DFT results

When the gas-phase reaction Ru(C2H5)Cp(CO)2 + SiCl(OSiH3)3 → RuCpCl(CO)2 + Si(OSiH3)3(CH2CH3) (second reactant: a molecular model of a chloride; surface modeled: silica) is calculated with transition-state theory with Eckart tunneling on ωB97M-V//ωB97X-D3(BJ) (remark: not checked against measurements), the log₁₀ of the second-order rate constant (cm³ molecule⁻¹ s⁻¹) in the infinite-pressure limit at 100 °C is -41.0, the log₁₀ of the second-order rate constant (cm³ molecule⁻¹ s⁻¹) in the infinite-pressure limit at 200 °C is -36.0, the log₁₀ of the second-order rate constant (cm³ molecule⁻¹ s⁻¹) in the infinite-pressure limit at 300 °C is -32.7 and the log₁₀ of the second-order rate constant (cm³ molecule⁻¹ s⁻¹) in the infinite-pressure limit at 400 °C is -30.3.
We ran PBE0-D3(BJ)/SMD//B3LYP-D4 with no outer waters on the aqueous conversion of [ScCl2(OH)(H2O)3] (distorted octahedral, singlet) to [ScCl2(OH)(H2O)4] (pentagonal bipyramidal, singlet) (balancing H2O in the liquid state) (remark: not checked against measurements) and found that its standard Gibbs free energy change at 25 °C is 32.5 kJ/mol.
We ran r²SCAN on a substitutional Li impurity at the Ga site next to the H interstitial in wurtzite GaN (space group No. 186) (charge -1, atom: N with 1 H at 1.01 Å and 3 Ga at 1.95 Å, 1.0 Å from the defect) and found that its QTAIM atomic charge of N in the ground state is -1.49 e and its Δq_Bader(N) relative to the pristine bulk is 0.12 e.
We ran GGA-PBEsol on adsorbed atomic H on the (110) surface of W (space group Im-3m) (unreconstructed, with the step along [1-11], on the vicinal (5 4 -1) surface with terraces 11.6 Å wide, one H per 8.2 Å of step, with H at the step, bonded to 2 W of the step's edge) (remark: converged only to about 0.04 eV) and found that its WF shift vs. the pristine surface is 0.07 eV.
We ran HSE on an O vacancy near the a-Al2O3/ZnO(11-20) interface (d = 5.6 Å from interface 2 into ZnO, NN: 4 Zn) (remark: one site in one model; a metastable level; this method missed its lab check) and found that its (+2/+1) charge transition level above the VBM of ZnO is 1.92 eV, its thermodynamic transition level (+2/+1), energy below the conduction band edge of ZnO is 0.61 eV, its defect level (+2/+1) above EV of a-Al2O3 is 2.48 eV, its depth of the (+2/+1) defect level below the conduction band edge of amorphous Al2O3 is 2.96 eV, its (+1/0) charge transition level above the VBM of ZnO is 1.38 eV and its thermodynamic transition level (+1/0), energy below the conduction band edge of ZnO is 1.15 eV.
We ran r²SCAN on a Si dangling bond (backed by three O) with added F near the interface of nitrided SiO2 on Si0.75Ge0.25(110) strained to Si (z = 6.1 Å into amorphous SiO2, with z = 0 at interface 1) (remark: one site in one model; the site was built around H, so may be tight; a lower structure may be missing; not checked against measurements) and found that its passivation energy ΔE_pass w.r.t. molecular F2 at EF − E_VBM = Eg/2 in Si0.75Ge0.25 (< 0 if exothermic) is -6.19 eV and its passivation reaction energy (negative if exothermic) from HF, releasing 1/2 H2, Fermi level at mid-gap of Si0.75Ge0.25 is -3.37 eV.
We ran HSE on a Si dangling bond (backed by three O) after S addition, near the SiO2/Si(110) interface (z = 4.3 Å into amorphous SiO2, with z = 0 at interface 2) (remark: one site in one model) and found that its total spin moment in charge state 0 is 1 μB, its closest-neighbor bond length of the S atom, to Si, charge state 0 is 2.085 Å, its q_IAO(S), charge state 0 is -0.20 e and its largest Hirshfeld atomic magnetic moment, on S, in charge state 0 is 0.81 μB.
When a substitutional K impurity at the Ta site in AlCTa2 (space group No. 194) is calculated with r²SCAN (remark: not checked against measurements), the dissolution energy of K with elemental bulk K and Ta as reference states is 5.89 eV.